Ti4AlSiC2 (space group P-6m2), wavelength: 532, thickness: 10 by PBEsol, from the optical spectrum -> free-carrier plasma frequency ω_p 3.49 eV
proton-ordered ice Ic (water) by a switching path (energies and Berry phases in r2SCAN+rVV10) -> ideal switching field 59.4 MV/cm
Be4P2Se (space group I-4m2) by r2SCANh -> computed energy gap 1.84 eV
TcRh5 (space group P4/mmm) by r²SCAN -> volume per atom 13.8 Å³ per atom
perite (PbBiO2Cl) by r2SCAN+rVV10 -> formation energy from the elements -1.49 eV/atom
Th2Ni2SnBi (space group P-4m2) by r²SCAN -> computed energy gap 0.00 eV
RbW4S8 (space group P-6m2) by r2SCAN+rVV10 -> calculated density 5.91 g/cm^3, energy relative to competing phases 39 meV/atom, E_coh 5.45 eV/atom, density of states at the Fermi energy 0.27 per eV per atom
P2S (space group C2221) by r2SCAN+rVV10 -> net magnetic moment μ 0.00 μB per atom